Simulation summary

r2SCAN+rVV10 run on a free-standing (001) film of 3 cation layers cut from β (C2/m) Ga2O3, indexed on a 12.2 × 3.0 × 5.8 Å cell, bare (remark: not checked against measurements; it may have no barrier to the lower form; only metastable) finished: surface stress f along the 3.04 Å cell axis (f > 0 for tension) = 0.02 N/m, τ⊥ (surface stress normal to the 3.04 Å cell edge, tension positive) = 1.85 N/m, shear surface stress abs(f12) (axis 1 along the 3.04 Å lattice vector) = 0.58 N/m